Calculated properties

monoclinic Ta2NbW4 [Cm, no. 8], neutral W-on-Ta antisite defect (14-fold site), 28-atom supercell, elemental reference states; r2SCAN+D3(BJ); E_form -0.2 eV
trigonal NaBaGaF6 [P312, no. 149], neutral H interstitial defect, 27-atom supercell, elemental reference states; DFT-HSE06; E_form 2.4 eV
Hf2WIrO8 [Cmm2], neutral Hf vacancy (site 2 of 2), 24-atom cell, from the pure elements; optPBE-vdW (remark: doubtful: it includes the strain energy of another functional's geometry); E_form 7.7 eV
ThCr2Si2-type BaRu2As2 [I4/mmm], neutral Ru-on-As antisite, 25-atom cell, from the pure elements; optB88-vdW (remark: doubtful: it includes the strain energy of another functional's geometry); E_form 3.5 eV
hexagonal SrPdAg4 [P-6m2, no. 187], neutral O interstitial defect, 36-atom supercell, elemental reference states; DFT-PBEsol; E_form -1.9 eV
hexagonal SrPdP [P-6m2, no. 187], neutral H interstitial defect, 24-atom supercell, elemental reference states; PET-OMAD-S (machine-learned potential); E_form 0.1 eV
hexagonal Mg14ZnSi [P-6m2, no. 187], neutral vacancy on the Mg sublattice (next to 10 Mg and 2 Zn), 32-atom supercell, elemental reference states; PET-OMat-S (machine-learned potential); E_form 0.8 eV
MgTiCu4 [P4/mmm], neutral Cu vacancy (14-fold site), 24-atom cell, from the pure elements; LAK (remark: doubtful: it includes the strain energy of another functional's geometry); E_form 1.2 eV
TaZnAl2 [P4/mmm], neutral Ta vacancy, 32-atom cell, from the pure elements; DFT-PBEsol; E_form -0.2 eV
Zr6C5 [C2/m], neutral C vacancy (site 3 of 3), 33-atom cell, C-rich; DFT-r2SCAN; E_form 2.1 eV
tetragonal KAuSe2 [P4/mbm, no. 127], neutral vacancy on the Au sublattice, 32-atom supercell, elemental reference states; PET-OMat-S (machine-learned potential); E_form 1.2 eV
CoNiAs [P-62m], neutral H interstitial, 27-atom cell, from the pure elements; DFT-HSE06 (remark: doubtful: it includes the strain energy of another functional's geometry); E_form 0.5 eV
tetragonal La5Ga2Sn [I4/mcm, no. 140], neutral vacancy on the La sublattice (14-fold site), 32-atom supercell, elemental reference states; r2SCAN+rVV10 (remark: doubtful: it includes the strain energy of another functional's geometry); E_form 1.8 eV
trigonal Rb2RhF6 [P-3m1, no. 164], neutral vacancy on the Rb sublattice, 27-atom supercell, elemental reference states; DFT-HSE06 (remark: doubtful: it includes the strain energy of another functional's geometry); E_form 6.3 eV
TiVInC [P63mc], neutral In vacancy, 32-atom cell, from the pure elements; r2SCAN+D3(BJ)-ATM (remark: doubtful: the cells may be in different spin or electronic states, so their differences needn't come from the stated change); E_form 2.2 eV
Ta3V4Sn [P4/mmm], neutral V-on-Ta antisite (site 1 of 3), 32-atom cell, from the pure elements; DFT-r2SCAN; E_form 0.2 eV
tetragonal TiCoAl5 [P4/mmm, no. 123], neutral vacancy on the Ti sublattice, 28-atom supercell, elemental reference states; MACE-MPA-0 (machine-learned potential); E_form 1.9 eV
Ag5In3 [P3m1], neutral Ag vacancy (site 1 of 5), 32-atom cell, Ag-rich; DFT-r2SCAN; E_form 0.5 eV
orthorhombic Mg3PdCu [Cmcm, no. 63], neutral vacancy on the Mg sublattice (site 3 of 3), 30-atom supercell, elemental reference states; DFT-r2SCAN; E_form 1.6 eV
trigonal W2Mo2S5Te3 [P3m1, no. 156], neutral O interstitial defect, 48-atom supercell, elemental reference states; MS1 (remark: doubtful: it includes the strain energy of another functional's geometry); E_form -0.4 eV
Zr5Al2Sb [Fmmm], neutral Al vacancy, 32-atom cell, from the pure elements; MS-PBEl; E_form 2.4 eV
orthorhombic Pb7S5SeTe [Imm2, no. 44], neutral vacancy on the S sublattice (site 3 of 5), 28-atom supercell, elemental reference states; DFT-HSE06 (remark: doubtful: it includes the strain energy of another functional's geometry); E_form 2.0 eV
orthorhombic Cd2SeTe [Pmm2, no. 25], neutral vacancy on the Te sublattice (site 1 of 3), 24-atom supercell, elemental reference states; DFT-PBEsol; E_form 2.4 eV
SrLaIr [P3m1], neutral La interstitial, 27-atom cell, from the pure elements; PET-MAD-S 1.6 (machine-learned potential); E_form 0.3 eV
trigonal La6RhSn2 [P31m, no. 157], neutral Rh self-interstitial, 27-atom supercell, elemental reference states; PET-OMat-S (machine-learned potential) (remark: doubtful: it relaxed to a cell whose proportions differ from the given one's by over 8%); E_form -1.2 eV
Ga3Al3P5Sb [P3m1], neutral Ga vacancy (site 1 of 3), 36-atom cell, from the pure elements; PET-OMAD-S (machine-learned potential); E_form 4.0 eV
tetragonal Hf2GeAs3 [P-4m2, no. 115], neutral vacancy on the As sublattice (8-fold site), 24-atom supercell, elemental reference states; PET-OMat-S (machine-learned potential); E_form 1.5 eV
tetragonal CePd2Ge2 [I4/mmm, no. 139], neutral vacancy on the Ge sublattice, 25-atom supercell, elemental reference states; DFT-PBEsol; E_form 2.3 eV
HfNbPtS6 [P3m1], neutral S-on-Hf antisite, 36-atom cell, from the pure elements; r2SCAN+D3(BJ); E_form 7.1 eV
monoclinic Hf4CN3 [C2/m, no. 12], neutral N-on-C antisite defect, 48-atom supercell, elemental reference states; DFT-HSE06 (remark: doubtful: it includes the strain energy of another functional's geometry); E_form -1.3 eV
orthorhombic Pb2SeTe [Pmm2, no. 25], neutral vacancy on the Se sublattice, 32-atom supercell, elemental reference states; r2SCAN+SOC (remark: doubtful: it includes the strain energy of another functional's geometry); E_form 2.1 eV
monoclinic Hf3Nb3TiC7 [Cm, no. 8], neutral vacancy on the C sublattice (site 3 of 7), 42-atom supercell, elemental reference states; r2SCAN+SOC (remark: doubtful: it includes the strain energy of another functional's geometry); E_form 0.4 eV